Computed values

Formula & Symmetry & Case & Theory & Remark & Result \\
\hline
HgCdTe2 & R3m & - & the study of doping limits (r2SCAN+rVV10, against HSE06's band edges) & - & p-type Fermi level limit above E$_{v}$ -0.24 eV; n-type doping limit below the CBM -0.44 eV \\
Li2SrBr4 & Imma & - & r2SCAN & - & V/N 29.3 Å³ per atom \\
La$_{2}$Ni$_{2}$Cu(010) surface & Cmcm & no spin & r2SCAN & - & electron work function 2.36 eV \\
Ca$_{2}$Zr$_{3}$O$_{8}$(001) surface & C2/m & - & r2SCAN & on (001), next to Ca, O and Zr & energy barrier for dissociating gaseous H$_{2}$ on the surface (r²SCAN) 0.79 eV; r2SCAN E$_{act}$ for H$_{2}$_ads dissociation 0.89 eV; r2SCAN TS energy for H$_{2}$ dissociation relative to the gas-phase molecule and clean surface 0.79 eV; energy of dissociatively adsorbed H$_{2}$ with adjacent fragments, using the r²SCAN functional 0.39 eV \\